Simulation summary

r2SCAN run on SnGe4O9 (C2), (100) surface finished: ionization energy = 6.3 eV
r2SCAN run on Hf4ZrC4 (P-1), (1-20) surface finished: specific surface energy = 1.9 J/m²
PBEsol run on Nb₃Te₄ (No. 176) finished: density ρ = 7.41 g/cm^3, decomposition energy (negative if stable) = -37 meV atom⁻¹, density of states at the Fermi level = 0.52 per eV per atom
r2SCAN run on NdPtAl3 (I4mm) finished: elastic shear modulus = 50 GPa, elastic modulus (E) = 130 GPa
r²SCAN+rVV10 run on MnTiSe4 (P2/m), (001) surface finished: specific surface energy = 0.2 J/m²
B3LYP run on Ba7VW8O32 (P1) finished: density ρ = 6.05 g/cm^3, decomposition energy (negative if stable) = 37 meV atom⁻¹
r2SCAN run on V2SiO4 (Fd-3m) finished: density ρ = 4.66 g/cm^3, decomposition energy (negative if stable) = -13 meV atom⁻¹, cohesive energy E_c = 6.25 eV/atom
r2SCAN run on Cu₂GeTe₂Se(100) slab (No. 9) finished: specific surface energy = 0.3 J/m²